Computed values

Task: estimate the DFT-LDA result for a (10-10)-oriented surface of rhombohedral ordered Zr0.5Ti0.5N in R-3m (3.6 Å film).
Answer: surface energy per unit area 3.10 J/m2

Task: estimate the PBEsol+D3(BJ) result for a (100)-oriented surface of monoclinic ordered Ge0.5Si0.5O2 in C2/m (13.1 Å film) (remark: doubtful: it includes the strain energy of another functional's geometry).
Answer: surface energy per unit area 2.24 J/m2

Task: estimate the r2SCAN meta-GGA result for a (110)-oriented surface of monoclinic Th3B2C3 in P2/m (13.0 Å film) (remark: doubtful: it includes the strain energy of another functional's geometry).
Answer: surface energy per unit area 1.08 J/m2

Task: estimate the r2SCAN+rVV10 result for a (11-20)-oriented surface of rhombohedral ZrWTi2C4 in R-3m (4.7 Å film) (remark: doubtful: it includes the strain energy of another functional's geometry).
Answer: surface energy per unit area 3.72 J/m2

Task: estimate the PET-MAD-S 1.6 (machine-learned potential) result for a (11-20)-oriented surface of trigonal ordered Mg0.5Zn0.5Se in P3m1 (10.4 Å film).
Answer: surface energy per unit area 0.44 J/m2

Q: What does PBE+D3 give for the (110) surface of chalcopyrite CuInSe2 in I-42d (6.2 Å film) (remark: doubtful: it includes the strain energy of another functional's geometry)?
A: The surface energy per unit area is 0.55 J/m2.

Q: What does PET-OMAD-S (machine-learned potential) give for the (001) surface of Na in Pm-3n (14.1 Å film)?
A: The surface energy per unit area is 0.22 J/m2.
In experiments on Na (bcc, Im-3m), the mean surface energy is 0.273 J/m² (polycrystal, ultrasonic measurement).

Task: estimate the PET-MAD-S 1.6 (machine-learned potential) result for a (0001)-oriented surface of hexagonal Co3Si in P6_3/mmc (3.9 Å film).
Answer: surface energy per unit area 2.42 J/m2